- Sr3AlSbO7 [I4mm]: r²SCAN shifted to the HSE06 gap RI (long-wavelength limit) 1.86, optical dielectric constant 3.44, refractive index at 589 nm 1.89, birefringence in the long-wavelength limit 0.044, birefringence at 589 nm 0.051, reciprocal dispersive power 38